Simulation summary

Q: What does hybrid DFT (HSE06) give for Ag_Zn (site 4 of 4) in MgCdZn4Te6 (space group P3m1, No. 156) (1 in every 12 substituted)?
A: The calculated largest Eg near the Fermi energy is 1.752 eV and the calculated E_LUMO − E_HOMO is 0.000 eV.

Task: estimate the HLE16 result for Ni substituting for Fe in VFeF6 (space group R-3) (1 in 4).
Answer: cell spin magnetic moment 10 μB and maximum local spin moment 4.126 μB

Task: estimate the r²SCAN+D3(BJ) result for TaPt3Se8 (space group P-3m1).
Answer: DOS within ~0.4 eV of EF 0.220 states/eV per atom

Q: What does optB86b-vdW give for Pd7Au2 (space group C2/m, No. 12)?
A: The DOS within ~0.4 eV of EF is 1.544 states/eV per atom.

Task: estimate the DFT-PBEsol result for a neutral Au interstitial in La2Pd4AuSb3 (space group P-4m2) (30-atom cell).
Answer: largest displacement of a host atom 2.180 Å

Task: estimate the hybrid DFT (HSE06) result for Sr4TiCoO8 (space group Cmmm, No. 65).
Answer: calculated largest Eg near the Fermi energy 2.400 eV, calculated E_LUMO − E_HOMO 2.400 eV and maximum local spin moment 0.997 μB

Task: estimate the DFT (r2SCAN) result for GaGe2Sb (space group I-42d, No. 122).
Answer: DOS within ~0.4 eV of EF 0.036 states/eV per atom, Voigt–Reuss–Hill shear modulus 39.85 GPa, Hill-averaged Young's modulus 97.18 GPa, elastic constant C11 95.76 GPa, elastic constant C12 39.75 GPa and elastic constant C13 37.85 GPa

Q: What does MACE-MPA-0 (machine-learned potential) give for H2V2O5 (space group C2/m, No. 12)?
A: The volume is 10.1 Å3/atom.